First-principles data

At the r2SCAN+rVV10 level, the (11-20) trigonal LiMnIrO6 surface (No. 149) (t_film = 10.0 Å) shows an ionization energy of 6.9 eV.

According to DFT-LDA, the (100) stannite Ag2CdGeSe4 surface (t_film = 5.9 Å) has an ionization energy of 5.6 eV.

At the DFT-LDA level, the (100) orthorhombic GaAl2PSb2 surface (No. 44) (t_film = 8.4 Å) shows an ionization energy of 5.3 eV.

According to DFT-LDA, the (0001) surface of In2Te3 (R-3c) (6.7 Å film) has an ionization energy of 5.4 eV.

According to DFT-LDA, the (001) tetragonal SrSeO4 surface (No. 88) (t_film = 6.1 Å) has an ionization energy of 7.4 eV.

At the DFT (PBEsol) level, the (110) orthorhombic Li3NbO4 surface (No. 31) (t_film = 8.5 Å) shows an ionization energy of 6.4 eV.

At the optB86b-vdW level, the (100) surface of MgSnO2 (Ama2) (14.5 Å film) shows an ionization energy of 4.6 eV.

At the PBEsol+D3(BJ) level, the (010) orthorhombic ZnTe surface (No. 59) (t_film = 19.8 Å) shows an ionization energy of 5.1 eV. In experiments on ZnTe (phase not stated), the ionisation energy is 5.76 eV (photothreshold).

According to vdW-DF3-opt1, the (001) monoclinic Ca2BiF surface (No. 14) (t_film = 10.3 Å) has an ionization energy of 4.3 eV.

According to DFT (PBEsol), a two-dimensional crystal of As2Se3 has an ionization energy of 5.1 eV.

According to DFT (PBEsol), the (100) tetragonal CsCdAs surface (No. 129) (t_film = 9.2 Å) has an ionization energy of 2.9 eV.

According to HSE06 hybrid DFT, the (010) surface of Cu2SiTe3 (Cc) (18.7 Å film) has an ionization energy of 5.3 eV.

According to HSEsol, the (100) surface of Cd2Hg2ZnS5 (I-4m2) (6.1 Å film) has an ionization energy of 6.2 eV.

At the DFT (PBEsol) level, the (110) tetragonal TaN surface (No. 109) (t_film = 5.1 Å) shows an ionization energy of 3.3 eV.

According to DFT-LDA, a two-dimensional crystal of monoclinic VMoNbS6 (No. 8) (1L) has an ionization energy of 6.1 eV.

According to LAK, the (11-20) rhombohedral CsAcSSe surface (No. 160) (t_film = 8.9 Å) has an ionization energy of 4.3 eV.

According to r2SCAN meta-GGA, the (10-10) trigonal Ca2PbBr6 surface (No. 162) (t_film = 12.6 Å) has an ionization energy of 6.7 eV.

At the r2SCAN meta-GGA level, a two-dimensional crystal of ScBr3 shows an ionization energy of 7.7 eV.

According to r2SCAN meta-GGA, the (11-20) trigonal TlCrVI6 surface (No. 149) (t_film = 3.5 Å) (remark: doubtful: a label or description may not fit the structure that was computed) has an ionization energy of 5.6 eV.

At the HSE12s level, the (10-10) trigonal ScAg2InO4 surface (No. 164) (t_film = 5.6 Å) shows an ionization energy of 6.2 eV.

At the HSE06 hybrid DFT level, a (11-20)-oriented film of SrBiO3 (thickness t ≈ 12 Å (ordered-cell indices), S substitution at the outermost O sites) shows an ionization energy of 6.8 eV.

According to HISS, the (100) surface of K2PtSb2 (Cmcm) (10.3 Å film) has an ionization energy of 3.4 eV.

At the DFT (PBEsol) level, Te at the Br position in a sheet of NbS2Br2 (on 1 of 12 sublattice sites) shows an ionization energy of 5.4 eV.

At the SG4 level, the (010) surface of Cs2LiSb (Cmcm) (17.5 Å film) shows an ionization energy of 2.2 eV.